Calculated properties

Within optB86b-vdW, the InSe/InSe bilayer at 0° twist with its top layer translated halfway from AbbA BccB to AbbA CaaC registry (at 4 GPa vertical pressure, sites listed from the bottom up, capitals for anions) (remark: not checked against measurements; sensitive to the choice of valence shells) is found to have an energy (enthalpy) relative to AbbA BccB stacking of 67.13 meV per unit cell and an interlayer distance between facing atomic planes of 2.685 Å.